Calculated properties

SrS2O6 (R3) was studied in r2SCAN+rVV10 and r2SCAN, where its e⁻ polaron eff. mass equals 2.5 mₑ.